Computed values

According to DFT (PBEsol), GaAlB2N4 (R3m) (at 10 GPa) has a volume per atom of 8.1 Å³/atom.

According to GFN1-xTB (tight binding), Ge7C (Amm2) has a computed band-gap energy of 0.00 eV.